Calculated properties

At the PBEsol level, neutral interstitial Pt in SrLaPt2P2 (P6_3/mmc) (48-site supercell, all Δμ = 0 relative to the elemental phases) shows a formation energy E_f of 1.02 eV.
At the LDA level, Ni substituting for Al in zinc-blende AlAs (F-43m) (1 in 16) (remark: doubtful: the moment doesn't fit the electron count, so bands are partly filled on this k-mesh) shows a total spin moment per cell of 1.888 Bohr magnetons and a largest local spin magnetic moment μ_spin of 0.844 Bohr magnetons.
According to r²SCAN, Li substituting for Zr in rock-salt ZrN (Fm-3m) (6.25% Li) has an electronic density of states near the Fermi level (within about 0.4 eV) of 0.309 states/eV per atom.
According to HSE06, Al3NP2 (P-4m2) has a theoretical width of the largest electronic gap close to E_F of 1.116 eV and a theoretical ε(lowest unoccupied) − ε(highest occupied) of 1.116 eV.
At the PBEsol level, the (110) surface of Ca3MgIn4 (P4/mmm) (5.3 Å film) (remark: doubtful: the cells may differ in a second way, such as a distortion that only some of them made, so their differences needn't come from the stated change) shows an E_vac − E_F of 3.12 eV.
According to HSEsol, a neutral Rh-on-Cu antisite (site 2 of 3) in Rh3Cu5 (R-3m) (32-atom cell) has an electronic density of states near the Fermi level (within about 0.4 eV) of 0.640 states/eV per atom.
According to LDA, the (110) surface of Ag5Al2 (I4/mmm) (4.3 Å film) has a theoretical energy gap of 0.00 eV.
According to SOGGA, a neutral vacancy on the Ba sublattice in Ba2ZnGa4Ge3 (P-4m2) (30-site supercell, all Δμ = 0 relative to the elemental phases) (remark: doubtful: it includes the strain energy of another functional's geometry) has a formation energy E_f of 3.37 eV.
At the r²SCAN level, B on the N site (site 1 of 2) in Y5ZrN6 (C2/m) (1 in every 18 substituted) shows an electronic density of states near the Fermi level (within about 0.4 eV) of 0.124 states/eV per atom.
According to optPBE-vdW, the (11-20) face of MgCd2Zn2Se5 (R3m) (d_slab = 6.2 Å) has a conduction band minimum below the vacuum level of 4.17 eV.
At the r²SCAN level, a neutral vacancy on the W sublattice (site 2 of 2) in TaNbW2Co12 (P3m1) (supercell of 48 atoms) shows a mean outward relaxation of the nearest neighbours around the defect of -0.057 angstrom and a maximum atomic displacement in the host lattice of 0.122 angstrom.
At the HSE06+D3(BJ) level, an isolated sheet of ordered GaTe0.5Se0.5 (C2/m) (2-layer) shows a conduction band minimum below the vacuum level of 3.74 eV.